Ag2GaBO4 (space group I-4), +1.5% (001) biaxial strain / DFT-r2SCAN (remark: without LO-TO splitting) / highest-frequency Γ mode without LO–TO splitting: 876 1/cm
Ga2GeS (space group I-42d) / PET-MAD-S 1.6 (machine-learned potential) (remark: without LO-TO splitting) / highest-frequency Γ mode without LO–TO splitting: 303 1/cm
ZnAsS3 (space group C2/m) / HSE06+D3(BJ) (remark: without LO-TO splitting) / highest-frequency Γ mode without LO–TO splitting: 451 1/cm
Nb2Ni4Al3Ge3 (space group I4/mmm), at 10 GPa / DFT-PBEsol (remark: without LO-TO splitting) / highest-frequency Γ mode without LO–TO splitting: 361 1/cm
Ti3Ag (space group Pm-3n), -3% (001) biaxial strain / EAM (force field) (remark: without LO-TO splitting) / highest-frequency Γ mode without LO–TO splitting: 427 1/cm
Sc2ZrPdPt2 (space group C2/c), +1% biaxial strain in the (001) plane / SevenNet-0 (machine-learned potential) (remark: without LO-TO splitting) / highest-frequency Γ mode without LO–TO splitting: 188 1/cm
Ti3Mo (space group Immm) / PET-MAD-S 1.6 (machine-learned potential) (remark: without LO-TO splitting) / highest-frequency Γ mode without LO–TO splitting: 281 1/cm
AgCu2PS4 (space group Pmn21), +1.6% axial strain in the [010] direction / DFT-r2SCAN (remark: without LO-TO splitting) / highest-frequency Γ mode without LO–TO splitting: 499 1/cm
Mg2Be3S4Se (space group Imm2) / PET-MAD-S 1.6 (machine-learned potential) (remark: without LO-TO splitting) / highest-frequency Γ mode without LO–TO splitting: 604 1/cm
OsAu5 (space group Cmmm) / DFT-PBEsol (remark: without LO-TO splitting) / highest-frequency Γ mode without LO–TO splitting: 164 1/cm
L12 TaRh3, -2.4% axial strain in the [110] direction / DFT-HSE06 (remark: without LO-TO splitting) / highest-frequency Γ mode without LO–TO splitting: 268 1/cm
CaFe2S4 (space group I4/m) / DFT-r2SCAN (remark: without LO-TO splitting) / highest-frequency Γ mode without LO–TO splitting: 391 1/cm
In3Ga2P4As (space group Imm2), -0.5% biaxial strain in the (001) plane / DFT-PBEsol (remark: without LO-TO splitting) / highest-frequency Γ mode without LO–TO splitting: 347 1/cm
TaRh (space group P4/mmm) / DFT-r2SCAN (remark: without LO-TO splitting) / highest-frequency Γ mode without LO–TO splitting: 199 1/cm
CaZn5O6 (space group P31m) / DFT-PBEsol (remark: without LO-TO splitting) / highest-frequency Γ mode without LO–TO splitting: 574 1/cm
PtRuAl2 (space group Fm-3m) / DFT-PBEsol (remark: without LO-TO splitting) / highest-frequency Γ mode without LO–TO splitting: 334 1/cm
Zr3S5Se (space group Cm) / r²SCAN+D3(BJ) (remark: without LO-TO splitting) / highest-frequency Γ mode without LO–TO splitting: 333 1/cm
Ga2Al4N3As3 (space group Cm) / PET-MAD-S 1.6 (machine-learned potential) (remark: without LO-TO splitting) / highest-frequency Γ mode without LO–TO splitting: 700 1/cm
TaAuCu (space group P-6m2) / EAM (force field) (remark: without LO-TO splitting) / highest-frequency Γ mode without LO–TO splitting: 172 1/cm
SrLaRu2Ge2 (space group P4mm) / PET-OMAD-S (machine-learned potential) (remark: without LO-TO splitting) / highest-frequency Γ mode without LO–TO splitting: 247 1/cm
HfSeTe (space group P3m1), at 6 GPa / r²SCAN+D3(BJ) (remark: without LO-TO splitting) / highest-frequency Γ mode without LO–TO splitting: 236 1/cm
Tl2CdSnTe3Se (space group Cm) / PET-MAD-S 1.6 (machine-learned potential) (remark: without LO-TO splitting) / highest-frequency Γ mode without LO–TO splitting: 141 1/cm
NbTi5C6 (space group P-3m1), +1.5% axial strain in the [0001] direction / PET-MAD-S 1.6 (machine-learned potential) (remark: without LO-TO splitting) / highest-frequency Γ mode without LO–TO splitting: 695 1/cm
PbCdSSe (space group C2/m) / DFT-PBEsol (remark: without LO-TO splitting) / highest-frequency Γ mode without LO–TO splitting: 207 1/cm
B2S3 (space group Cmc21), +1% [100] uniaxial strain, lateral dimensions fixed / DFT-PBEsol (remark: without LO-TO splitting) / highest-frequency Γ mode without LO–TO splitting: 709 1/cm
Ag2AsS3 (space group Imm2), -3% (100) biaxial strain / PET-OMat-S (machine-learned potential) (remark: without LO-TO splitting) / highest-frequency Γ mode without LO–TO splitting: 356 1/cm
Pb4HgS2Se3 (space group R3m) / DFT-HSE06 (remark: without LO-TO splitting) / highest-frequency Γ mode without LO–TO splitting: 231 1/cm
half-Heusler NbIrGe / PET-OMat-S (machine-learned potential) (remark: without LO-TO splitting) / highest-frequency Γ mode without LO–TO splitting: 219 1/cm
hexagonal InFeO3 (space group P63/mmc), at 9 GPa / DFT-HSE06 (remark: not the ground state; without LO-TO splitting) / highest-frequency Γ mode without LO–TO splitting: 709 1/cm
HfZrTa2Si2 (space group I4mm) / DFT-HSE06 (remark: without LO-TO splitting) / highest-frequency Γ mode without LO–TO splitting: 364 1/cm
Cs2KNaOI2 (space group Immm) / DFT-r2SCAN (remark: without LO-TO splitting) / highest-frequency Γ mode without LO–TO splitting: 273 1/cm
SrIr2O6 (space group P-31m), +3.6% shear strain between [11-20] and [1-100] / SevenNet-0 (machine-learned potential) (remark: without LO-TO splitting) / highest-frequency Γ mode without LO–TO splitting: 559 1/cm